Computed values

compound & case & theory & remark & shift of the vacuum level from the unmodified surface (against the potential deep in the slab) [eV] \\
\hline
Cl-substituted m-ZrO₂(-111), initially bare, with 5.3 O per nm² removed and 2 Cl added for each & 1.33 nm² cell & HSE06//r²SCAN+rVV10 & a rebuilt layer, which a real surface needn't reach & 2.40 \\